Computed values

r2SCAN+rVV10 gives the etch step (*O)3SiF + HCl(g) + NH3(g) → (*O)2SiClF + *OH + NH3(g) (HCl breaking the Si-O back bond, with NH3 as the proton's relay) on a-SiO2 (4.1 OH/nm²) (fourfold-coordinated Si, initially 1.58 Å from F and 1.60/1.61/1.63 Å from its O neighbors, 1.63 Å bond dissociates, 1.45 nm² simulation cell) (remark: one patch of a glass that a learned potential made; one site of one small amorphous model; the reference surface relaxed to a lower form; the surface is metastable, as it has a lower form) a slab HOMO energy vs. vacuum before the reaction step of -8.31 eV, a lowest unoccupied level of the slab relative to the vacuum level before reaction of -2.09 eV, a highest occupied eigenvalue of the reacted slab, referenced to the vacuum level, with no gas-phase products present of -8.42 eV and a vacuum-referenced energy of the slab's lowest unoccupied state after reaction and desorption of any volatile product of -2.23 eV.

HSE06//r2SCAN+rVV10 gives the dimer-reconstructed Si(100)-(2×1) surface, each dimer atom capped by one H, after uptake of 5.1 HF nm⁻² (cell area 1.18 nm²) (remark: a rebuilt layer, which a real surface needn't reach; r2SCAN+rVV10 missed its lab check on level shifts) an E_VBM − E_vac of the slab of -6.02 eV and an absolute conduction band edge energy of the slab (vacuum scale) of -3.96 eV.

r2SCAN+rVV10 gives the (10-14) MnCl2 surface (cell area 1.58 nm²) an E_VBM − E_vac of the slab of -6.20 eV and an absolute conduction band edge energy of the slab (vacuum scale) of -3.71 eV.

HSE06//r2SCAN+rVV10 gives the MoS2 monolayer after replacement of 11.5 S/nm² with 2 O per S (cell area 1.40 nm²) (remark: a rebuilt layer, which a real surface needn't reach) an E_VBM − E_vac of the slab of -7.61 eV and an absolute conduction band edge energy of the slab (vacuum scale) of -6.16 eV.

r2SCAN+rVV10 predicts that the etch step Cl2(g) → Cl (on 1 N) + Cl (on 1 Si), with the surface's N-Si parted (Cl2 breaking its Cl-Cl bond) on bare β-Si3N4(10-10) (1.32 nm² cell) has a slab HOMO energy vs. vacuum before the reaction step of -5.13 eV, a lowest unoccupied level of the slab relative to the vacuum level before reaction of -3.27 eV and a change in outward dipole moment per cell from the initial surface to the adsorbed products of 0.05 e Å.

r2SCAN+rVV10 gives Ge(111), with one H on each top Ge atom, after replacing 4.8 H per nm² by I (1.25 nm² cell) (remark: this method missed its lab check on level shifts) an E_VBM − E_vac of the slab of -5.16 eV and an absolute conduction band edge energy of the slab (vacuum scale) of -4.50 eV.

HSE06//r2SCAN+rVV10 predicts that surface-hydroxylated m-HfO2(001) having 7.6 bridging hydroxyls (OH) per nm² and then taking up 1.9 HCl/nm² (cell area 1.05 nm²) has an E_VBM − E_vac of the slab of -7.92 eV and an absolute conduction band edge energy of the slab (vacuum scale) of -2.37 eV.

r2SCAN+rVV10 predicts that a full inhibitor layer of (dimethylamino)dimethyl(octyl)silane (bound by SiMe2(nOct)(NMe2) + H* → SiC10H23* + C2H7N) on a-Al2O3 (7.2 OH/nm²) (1.11 nm² supercell, coverage of 2.7 molecules/nm²) (remark: one patch of a glass that a learned potential made; the slab has a lower form) has a highest occupied state of the slab referenced to the vacuum level of -6.16 eV and a lowest unoccupied state of the slab, referenced to vacuum of -2.14 eV.

r2SCAN+rVV10 gives the etch step (*Ge)(*Si)SiH2 + H(g) → (*Ge)SiH3 + *Si• (H• breaking the Si-Si back bond; once the site has reacted with 1 H2) on Si0.5Ge0.5(100)-(2×1):H (one H per dimer atom) (at a site with one Si that starts bonded to H at 1.49, H at 1.49, Si at 2.35 and Ge at 2.39 Å, whose 2.35 Å bond breaks, 1.22 nm² cell) (remark: its k-points omit Γ, so the gap may be too wide; one random arrangement of the alloy) a slab HOMO energy vs. vacuum before the reaction step of -5.06 eV and a lowest unoccupied level of the slab relative to the vacuum level before reaction of -3.32 eV.